Calculated properties

Within r²SCAN+rVV10, BaGdThAs3 (space group P3m1, No. 156) is found to have a density of 7.05 g/cm³, an energy above competing phases of 42 meV/atom and a cohesive energy of 5.28 eV/atom.

LuSc2Hf6 (space group P6_3/mmc, No. 194) was studied in DFT-r2SCAN, where its density equals 10.52 g/cm³, its energy above competing phases equals 27 meV/atom, its cohesive energy equals 5.60 eV/atom and its states at Fermi level equals 0.87 per eV per atom.

Within r²SCAN+D3, 3R-Ta2CS2 is found to have a density of 9.20 g/cm³, an energy above competing phases of -35 meV/atom and a states at Fermi level of 0.27 per eV per atom.

KIrS2 (space group R-3m, No. 166) was studied in DFT-PBE, where its density equals 6.02 g/cm³, its energy above competing phases equals -78 meV/atom and its cohesive energy equals 4.30 eV/atom.

Within r²SCAN+rVV10, Cs2ThO3 (space group C2/m) is found to have a density of 6.86 g/cm³, an energy above competing phases of -6 meV/atom and a cohesive energy of 5.48 eV/atom. Experimentally, Cs2ThO3 (cubic) has a density of 6.349 g/cm³ (theoretical (X-ray) density).

Within DFT-r2SCAN, LiBeN (space group P2_1/c, No. 14) is found to have a density of 2.02 g/cm³, an energy above competing phases of 110 meV/atom and a cohesive energy of 4.28 eV/atom.

tetragonal LuO(OH) was studied in r²SCAN+D4, where its density equals 8.82 g/cm³.

Within r²SCAN+rVV10, RbBiZrS4 (space group Pmc2_1, No. 26) is found to have a density of 4.79 g/cm³, an energy above competing phases of -16 meV/atom and a cohesive energy of 4.42 eV/atom.